BaSrMg (#216) by MS-B86bl => formation enthalpy 0.15 eV/atom
GaAl2PAs2 (#119) by GFN1-xTB (tight binding) => lowest zone-center optical phonon frequency (negative if imaginary) 64.20 cm⁻¹
Bi2GeO5 (#36), (100) biaxial strain, ε = +1.5% by DFT (r2SCAN) => d_max from Ge to its first coordination shell 1.797 Å, out-of-plane strain ε⊥ for the (100) orientation -1.036 %
ZnIn2GeO6 (#148), lattice fixed to that of ZnIn2SiO6 by hybrid DFT (HSE06) => theoretical energy gap 3.36 eV